First-principles data

Crystal, Space group, System, Method, Remark, IP [eV]
YTaN2O, Pmc21, "(110) surface, 9.0 Å film", DFT-r2SCAN, -, 4.58
InSbTe3, #62, "free-standing 2D crystal, 2-layer slab", rVV10, -, 5.13
(110)-oriented BaGeP2 surface, #122, 5.1-Å-thick slab, HISS, -, 4.73
(010)-oriented scandium(III) telluride surface, #15, 12.2-Å-thick slab, DFT-r2SCAN, -, 5.35
WMoS2Se2, #12, "free-standing 2D crystal, thickness 1 layer", rev-vdW-DF2, doubtful, 5.30
(100)-oriented Zn2GaPN4 surface, #82, 8.9-Å-thick slab, DFT-PBEsol, -, 6.20
InAl2As2Sb, I-4m2, "(100) surface, 8.5 Å film", DFT-HSE06, -, 5.32
(101)-oriented Zn2GeTe4 surface, #121, 10.6-Å-thick slab, WC, -, 5.04
MgTiN2, R-3m, "(11-20) surface, 13.5 Å film", DFT-HSE06, -, 4.54
KAuCl2, C2/m, "(010) surface, 14.8 Å film", HISS, -, 7.32
(11-20)-oriented Ba2AuO2I surface, #166, 4.3-Å-thick slab, rev-vdW-DF2, -, 3.82
(100)-oriented CdZn2SSe2 surface, #119, 6.0-Å-thick slab, DFT (LDA), -, 5.71